Na3HgF6 in R3, neutral Cu interstitial, 30-atom cell
functional: r2SCAN
maximum displacement of a host atom from its unrelaxed position: 1.778 angstrom